Simulation summary

La₂SnO₅ (space group Pnma) / DFT-r2SCAN / mean electron effective mass: 0.50 m_e
K₂HgGeBr₆ (space group R3) / r2SCAN+rVV10 / mean electron effective mass: 0.31 m_e
perovskite CuSeO₃ / DFT-r2SCAN / mean electron effective mass: 1.80 m_e
AlAm3O6 (space group Cmc21) / DFT-r2SCAN / mean electron effective mass: 22.00 m_e